Sr2Pd6As3 [P-62m, no. 189]
functional: r2SCAN
superconducting temperature at other mu star (0.10): 0.00 K
superconducting temperature at other mu star (0.16): 0.00 K

Y2Pd4P3 [I-4m2, no. 119]
functional: r2SCAN
superconducting temperature at other mu star (0.10): 1.5 K
superconducting temperature at other mu star (0.16): 0.54 K

CsCl-type IrGa [Pm-3m]
functional: PBEsol + SOC
superconducting temperature at other mu star (0.10): 0.00 K
superconducting temperature at other mu star (0.16): 0.00 K

ScO [Pmmn, no. 59]
functional: r2SCAN
superconducting temperature at other mu star (0.10): 0.00 K
superconducting temperature at other mu star (0.16): 0.00 K